Computed values

Task: estimate the rVV10 result for monoclinic TiSnS₃Se [Pm] (at 8 GPa).
Answer: longest center-to-vertex distance in the Ti coordination polyhedron 2.586 Å and relative volume variation -13.21 %

Task: estimate the r²SCAN result for B19 TiAu (-2% (100) biaxial strain).
Answer: longest center-to-vertex distance in the Ti coordination polyhedron 2.912 Å and out-of-plane strain normal to (100) 1.360 %

Q: What does r²SCAN give for orthorhombic TiRh₅ [Cmmm]?
A: The longest center-to-vertex distance in the Ti coordination polyhedron is 2.709 Å.

Task: estimate the GGA-PBEsol result for orthorhombic Ti₅Te [Cmmm] (at 12 GPa).
Answer: longest center-to-vertex distance in the Ti coordination polyhedron 3.048 Å and relative volume variation -8.491 %

Task: estimate the r2SCAN+D3(BJ) result for orthorhombic ordered Zr₁.₅Ti₁.₅Te₂ [Amm2] (uniaxially strained by +2% along [100]).
Answer: longest center-to-vertex distance in the Ti coordination polyhedron 3.641 Å and average lateral strain -0.314 %

Task: estimate the r²SCAN result for C54 TiGe2 [Fddd] (-1% uniaxial strain along [001]).
Answer: longest center-to-vertex distance in the Ti coordination polyhedron 2.923 Å and average lateral strain 0.247 %

Task: estimate the r²SCAN result for orthorhombic TiSe₂ (titanium diselenide) [Pbcn].
Answer: longest center-to-vertex distance in the Ti coordination polyhedron 2.713 Å

Task: estimate the r²SCAN result for orthorhombic Ti₄N₃ [Cmmm].
Answer: longest center-to-vertex distance in the Ti coordination polyhedron 2.114 Å

Task: estimate the r2SCAN+D3(BJ) result for monoclinic ordered Hf₀.₅Ti₀.₅Se₂ [P2/m] (+2% (100) biaxial strain).
Answer: longest center-to-vertex distance in the Ti coordination polyhedron 2.589 Å and out-of-plane strain normal to (100) -1.061 %

Q: What does r²SCAN give for orthorhombic Ti₂MoAlN₂ [Imm2]?
A: The longest center-to-vertex distance in the Ti coordination polyhedron is 2.112 Å.

Q: What does r2SCAN+D3(BJ) give for monoclinic ordered Hf₀.₅Ti₀.₅Te₂ [P2/m] (at 6 GPa)?
A: The longest center-to-vertex distance in the Ti coordination polyhedron is 2.749 Å and the relative volume variation is -12.65 %.

Task: estimate the r²SCAN result for monoclinic Ti₂TaMoNb₂C₆ [C2] (-1% (001) biaxial strain).
Answer: longest center-to-vertex distance in the Ti coordination polyhedron 2.201 Å and out-of-plane strain normal to (001) 0.622 %

Q: What does r²SCAN give for C54-titanium disilicide?
A: The longest center-to-vertex distance in the Ti coordination polyhedron is 2.778 Å.

Task: estimate the r²SCAN result for orthorhombic ordered Be₂Zr₀.₅Ti₀.₅ [Immm] (+0.5% (001) biaxial strain).
Answer: longest center-to-vertex distance in the Ti coordination polyhedron 3.082 Å and out-of-plane strain normal to (001) -0.235 %

Task: estimate the GGA-PBEsol result for monoclinic Cs₂TiF₄Cl₂ [C2/m] (at 1 GPa).
Answer: longest center-to-vertex distance in the Ti coordination polyhedron 1.857 Å and relative volume variation -17.69 %

Task: estimate the r²SCAN result for orthorhombic Ti₅VNiPd [Pmm2] (+1.5% (100) biaxial strain).
Answer: longest center-to-vertex distance in the Ti coordination polyhedron 3.082 Å and out-of-plane strain normal to (100) -1.267 %

Task: estimate the r²SCAN result for orthorhombic PbTi₂O₅ [Pmmn] (at 6 GPa).
Answer: longest center-to-vertex distance in the Ti coordination polyhedron 2.009 Å and relative volume variation -15.59 %

Task: estimate the HSE result for monoclinic ordered PbZr₀.₅Ti₀.₅O₃ [Cm] (-3% (010) biaxial strain).
Answer: longest center-to-vertex distance in the Ti coordination polyhedron 1.894 Å and out-of-plane strain normal to (010) 2.015 %

Q: What does r²SCAN give for orthorhombic TiNb₂Al₉ [Fmmm]?
A: The longest center-to-vertex distance in the Ti coordination polyhedron is 2.874 Å.

Task: estimate the r²SCAN result for orthorhombic TiAu₅ [Cmmm] (at 10 GPa).
Answer: longest center-to-vertex distance in the Ti coordination polyhedron 2.862 Å and relative volume variation -5.537 %

Task: estimate the r²SCAN result for monoclinic Sc₄TiVNi₆ [C2/m] (at 15 GPa).
Answer: longest center-to-vertex distance in the Ti coordination polyhedron 2.531 Å and relative volume variation -9.465 %

Task: estimate the r2SCAN+D3(BJ) result for monoclinic TiNbSe₄ [P2/m] (+1% (001) biaxial strain).
Answer: longest center-to-vertex distance in the Ti coordination polyhedron 2.571 Å and out-of-plane strain normal to (001) -0.544 %